Simulation summary

According to r²SCAN, CeBiNpN2 (I4mm) has a magnetic moment per atom of 0.59 μ_B/atom.
According to r²SCAN, Ca3RuO6 (R-3) has a magnetic moment per atom of 0.20 μ_B/atom.
According to r²SCAN, La4IrSi (P21/m) has a magnetic moment per atom of 0.11 μ_B/atom.
According to r2SCAN+rVV10, K3AcPu2Te6 (C2/m) has a magnetic moment per atom of 0.00 μ_B/atom.
According to r2SCAN+rVV10, CrTa4Se4 (Pbam) has a magnetic moment per atom of 0.00 μ_B/atom.
At the r²SCAN level, PtRhF6 (P-1) shows a magnetic moment per atom of 0.00 μ_B/atom.
At the r2SCAN+U level, Na2BaNpF8 (I-4m2) shows a magnetic moment per atom of 0.25 μ_B/atom.
According to r²SCAN, Na6Hg3F14 (P3) has a magnetic moment per atom of 0.09 μ_B/atom.